With r2SCAN meta-GGA, we obtain for an O vacancy close to the interface of a HfO2/SiO2 gate stack on Si0.75Ge0.25(001) biaxially strained to match Si (0.3 Å into the Si0.75Ge0.25 from interface 1, the upper (001) face of Si0.75Ge0.25 against SiO2, total charge 0, reaction: Si-Si + H2S → Si-SH + H-Si) (remark: one path at one site in one model; an end point may not be fully relaxed; more than one step, with one saddle converged; not checked against measurements) an apparent reaction barrier measured from the isolated neutral site and gaseous H2S of 0.72 eV.